Compound  Symmetry  System  Functional  Remark  Result
zinc-blende GaAs  F-43m  O on As's site next to Si on As's site, charge -1, spin 1/2, about C1 symmetry, nucleus: Ga with 4 As at 2.45 to 2.46 Å, 4.05 Å from the atom with the most spin, the lower in isotropic coupling's size of 2 such  r²SCAN on HSE06 geometries  this charge is never the stable one; the isotropic part lacks core polarization; in a test radical the isotropic part was over 25% off the all-electron value  A_iso(⁶⁹Ga) 115 MHz; ⁶⁹Ga anisotropic hyperfine parameter b (A∥ = a + 2b) 6.06 MHz
one C atom on free-standing monolayer h-BN with a four-atom hole (one B and its three neighbours)  -  -  HSE06-D3(BJ) on r²SCAN+rVV10 geometries  r2SCAN+rVV10 missed the one such barrier measured; bonds of the sheet break open; the top is no saddle, but the path's highest minimum; only between two bound sites, not for getting free; leaving the opening costs more; partly strain, at r2SCAN+rVV10's lattice constant  through-sheet diffusion barrier measured from the landing position 0.00 eV
Al(CH3)3 on the Al/Co-terminated (110) surface of CoAl at an initial PF3 coverage of 3.3 nm⁻²  -  0.91 nm² of surface per periodic cell  rev-vdW-DF2  this method missed its lab check on clean surfaces; it may split as it lands; an adsorbed state may be short-lived  coverage-induced change in adsorption energy from the clean surface (positive if weaker) 0.44 eV
iPrOH adsorbed on bare GaN(10-10)  -  associative (non-dissociative) adsorption at 1.01 nm⁻²  HSE06-D3//r²SCAN+rVV10  not checked against measurements; at best metastable, as a reacted form is lower in r2SCAN+rVV10  electronic adsorption energy ΔE_ads, exothermic negative -1.79 eV